Calculated properties

| compound | case | functional | remark | result |
|---|---|---|---|---|
| Si dangling bond (backed by one Ge, one O and one Si) with B in place of the Si near the interface of SiO2 on Si0.5Ge0.5(001) strained to Si | 0.7 Å into the Si0.5Ge0.5 from interface 2 | HSE06 hybrid DFT | one site in one model | M<sub>tot</sub> (spin) for charge state 0 0.00 μB; distance from the B atom to its nearest bonded neighbor, O, in the 0 charge state 1.338 Å; IAO charge on the boron atom (q = 0) 0.08 e |
| one Ne atom on free-standing monolayer h-BN with a triangular 16-atom hole (ten B and six N) whose 12 rim atoms are replaced by O | the relaxed defect's two sides differ, and one is called the upper, in its physisorption well on the upper side | r2SCAN+rVV10 | - | total magnetic moment 0.00 μB |
| N on O's site near the interface of amorphous Al2O3 on amorphous InGaZnO4 | 1.4 Å into the amorphous Al2O3 from interface 2, at a site bonded to 3 Al | HSE06 hybrid DFT | one site in one model | M<sub>tot</sub> (spin) for charge state +3 0.00 μB; distance from the N atom to its nearest bonded neighbor, O, in the +3 charge state 1.432 Å; IAO charge on the nitrogen atom (q = +3) -0.20 e |
| an N vacancy with added 2 H near the interface of Si3N4 on the polar faces of GaN | 1.5 Å into the amorphous Si3N4 from interface 1, the Ga face, (0001), of GaN against Si3N4 | HSE06 hybrid DFT | one site in one model | M<sub>tot</sub> (spin) for charge state +1 0.00 μB |
| near-interface carbon interstitial in Al<sub>2</sub>O<sub>3</sub>/4H-SiC(0001) | 3.6 Å into the 4H-SiC from interface 2, the C face, (000-1), of 4H-SiC against Al2O3, bonded to 1 C + 3 Si at charge +2, bonded to 1 C + 3 Si at charge -2 | HSE06 hybrid DFT | one site in one model | M<sub>tot</sub> (spin) for charge state -2 0.00 μB; nearest-neighbor distance of the C atom, to C, charge state -2 1.511 Å; IAO charge on the carbon atom (q = -2) -0.86 e |
| a Si vacancy with added 2 H near the interface of SiO2 on the polar faces of 4H-SiC | 0.7 Å into the 4H-SiC from interface 1, the Si face, (0001), of 4H-SiC against SiO2 | HSE06 hybrid DFT | one site in one model; the passivant doesn't stay bonded at the defect; the defect moves or rebonds away from this site; its depth differs with its charge | M<sub>tot</sub> (spin) for charge state +3 1 μB; max. Hirshfeld spin per atom (C, q = +3) 0.51 μB |
| an O vacancy with added H near the interface of amorphous HfO2 on amorphous SiO2 (model 2) | 1.0 Å into the amorphous HfO2 from interface 1 | HSE06 hybrid DFT | one site in one model | M<sub>tot</sub> (spin) for charge state +1 0.00 μB; distance from the H atom to its nearest bonded neighbor, Hf, in the +1 charge state 2.125 Å; IAO charge on the hydrogen atom (q = +1) -0.34 e |
| W_Ga with added F near the a-HfO<sub>2</sub>/a-InGaZnO<sub>4</sub> interface | 2.8 Å into the amorphous InGaZnO4 from interface 1 | HSE06 hybrid DFT | one site in one model | M<sub>tot</sub> (spin) for charge state +1 1 μB; max. Hirshfeld spin per atom (W, q = +1) 0.73 μB |
| oxygen interstitial near the heterointerface of an amorphous HfO<sub>2</sub> film on amorphous In<sub>2</sub>O<sub>3</sub> | 3.1 Å into the amorphous HfO2 from interface 1, bonded to 3 Hf at charge 0, bonded to 3 Hf at charge -2 | HSE06 hybrid DFT | one site in one model; the defect moves or rebonds away from this site | M<sub>tot</sub> (spin) for charge state 0 0.00 μB; distance from the O atom to its nearest bonded neighbor, Hf, in the 0 charge state 2.053 Å; IAO charge on the oxygen atom (q = 0) -0.77 e |
| SiO<sub>2</sub>/Si<sub>0.75</sub>Ge<sub>0.25</sub>(001) strained to Si | Si dangling bond (backed by two Si and one Ge, a centre of the Pb family) with added CH3 near the interface, 0.9 Å into the Si0.75Ge0.25 from interface 1 | HSE06 hybrid DFT | one site in one model; its depth differs with its charge | M<sub>tot</sub> (spin) for charge state 0 0.00 μB |
| oxygen interstitial near the heterointerface of an amorphous HfO<sub>2</sub> film on amorphous InGa<sub>3</sub>Zn<sub>2</sub>O<sub>8</sub> | 0.1 Å into the amorphous HfO2 from interface 2, bonded to 1 In + 2 O at charge +2, bonded to 2 Ga + 1 In + 1 Zn at charge -2 | HSE06 hybrid DFT | one site in one model; the defect moves or rebonds away from this site | M<sub>tot</sub> (spin) for charge state -1 1 μB; distance from the O atom to its nearest bonded neighbor, Ga, in the -1 charge state 1.904 Å; IAO charge on the oxygen atom (q = -1) -0.88 e; max. Hirshfeld spin per atom (O, q = -1) 0.55 μB |
| O vacancy with extra F near the In-terminated InP(001)/Al<sub>2</sub>O<sub>3</sub> interface | 0.1 Å into the amorphous Al2O3 from interface 1, the upper cation-terminated (001) face of InP against Al2O3 | HSE06 hybrid DFT | one site in one model | M<sub>tot</sub> (spin) for charge state -1 0.00 μB; distance from the F atom to its nearest bonded neighbor, Al, in the -1 charge state 1.725 Å; IAO charge on the fluorine atom (q = -1) -0.51 e |
| P-for-Si substitution at the (Si2O)≡Si• dangling-bond site near HfSiO<sub>4</sub> on Si(001) | 0.7 Å into the Si from interface 1, the upper (001) face of Si against HfSiO4 | HSE06 hybrid DFT | one site in one model | M<sub>tot</sub> (spin) for charge state -1 1 μB; distance from the P atom to its nearest bonded neighbor, Si, in the -1 charge state 2.239 Å; IAO charge on the phosphorus atom (q = -1) -0.14 e; max. Hirshfeld spin per atom (P, q = -1) 0.61 μB |
| complex of added H and an O dangling bond (two Hf nearest neighbors) in the vicinity of the a-HfO<sub>2</sub>/single-layer MoS<sub>2</sub> interface | 1.5 Å into the amorphous HfO2 from interface 2 | HSE06+D3(BJ) | one site in one model | M<sub>tot</sub> (spin) for charge state 0 0.00 μB |
| oxygen vacancy with an added hydrogen atom near the interface of orthorhombic Hf<sub>0.5</sub>Zr<sub>0.5</sub>O<sub>2</sub>(100) deposited on amorphous SiO<sub>2</sub> | 1.9 Å into the amorphous SiO2 from interface 1 | HSE06 hybrid DFT | one site in one model; the passivant doesn't stay bonded at the defect | M<sub>tot</sub> (spin) for charge state +3 0.00 μB; distance from the H atom to its nearest bonded neighbor, O, in the +3 charge state 0.976 Å; IAO charge on the hydrogen atom (q = +3) 0.43 e |
| O-vacancy center plus extra H in the near-interface region of the Si<sub>4</sub>O<sub>5</sub>N<sub>2</sub>/Si(001) structure | 4.7 Å into the amorphous Si4O5N2 from interface 1 | HSE06 hybrid DFT | one site in one model | M<sub>tot</sub> (spin) for charge state 0 1 μB; distance from the H atom to its nearest bonded neighbor, Si, in the 0 charge state 1.459 Å; IAO charge on the hydrogen atom (q = 0) -0.15 e; max. Hirshfeld spin per atom (Si, q = 0) 0.64 μB |